## Zr4HfInN4 in Cm
DFT-r2SCAN results
electronic DOS in a window of about ±0.2 eV centered on the Fermi energy: 0.427 states/eV per atom

## UFeGa5 in P4/mmm, +1% uniaxial strain along [110]
DFT-PBEsol results
electronic DOS in a window of about ±0.2 eV centered on the Fermi energy: 0.875 states/eV per atom
spin polarisation in the vicinity of the Fermi level: 3.20 %
maximum site-projected spin moment: 1.216 Bohr magnetons
E_strained − E_unstrained: 0.805 meV/atom
uniaxial tensile stress (negative in compression): 1.509 GPa

## AlPdFe2C in P4/mmm
DFT-HSE06 results
electronic DOS in a window of about ±0.2 eV centered on the Fermi energy: 0.273 states/eV per atom
spin polarisation in the vicinity of the Fermi level: -54.04 %
maximum site-projected spin moment: 2.718 Bohr magnetons

## Co3WTi in Cc
DFT-PBEsol results
electronic DOS in a window of about ±0.2 eV centered on the Fermi energy: 0.931 states/eV per atom

## SnTi2 in P6_3/mmc, (10-10)-plane biaxial strain: +2.4%, cell clamped out of plane
DFT-r2SCAN results
electronic DOS in a window of about ±0.2 eV centered on the Fermi energy: 0.544 states/eV per atom
E_strained − E_unstrained: 17.71 meV/atom
mean in-plane stress (negative in compression): 6.092 GPa

## ZrCuAl in P-62m
DFT-HSE06 results
electronic DOS in a window of about ±0.2 eV centered on the Fermi energy: 0.269 states/eV per atom
Hill shear modulus: 76.67 GPa
aggregate Young's modulus Y (VRH): 191.6 GPa
elastic constant C11: 216.5 GPa
elastic constant C12: 74.99 GPa
elastic constant C13: 95.15 GPa

## SnSc4PTe2 in P2/m
DFT-PBEsol results
electronic DOS in a window of about ±0.2 eV centered on the Fermi energy: 0.426 states/eV per atom

## WAl5 in R32
DFT-r2SCAN results
electronic DOS in a window of about ±0.2 eV centered on the Fermi energy: 0.250 states/eV per atom

## IrNiSi4 in R-3m
DFT (LDA) results
electronic DOS in a window of about ±0.2 eV centered on the Fermi energy: 0.229 states/eV per atom

## BiSnAg in I4mm
r2SCAN+SOC results
electronic DOS in a window of about ±0.2 eV centered on the Fermi energy: 0.415 states/eV per atom

## InNi2Pd in I-4m2
AM05 results
electronic DOS in a window of about ±0.2 eV centered on the Fermi energy: 1.251 states/eV per atom
average Fermi velocity: 2.125 10⁵ m/s

## O in C2/c
DFT (LDA) results
electronic DOS in a window of about ±0.2 eV centered on the Fermi energy: 0.167 states/eV per atom
ΔE (vs. Cmcm phase): 156.5 meV/atom